DFT results

gaseous Mn(CF3)(CO)5⁺, doublet, cation of: pentacarbonyl(trifluoromethyl)manganese by ωB97X-D3(BJ) → min. Hirshfeld spin pop., single carbonyl ligand 0.00, highest CO ligand spin population (Hirshfeld) 0.03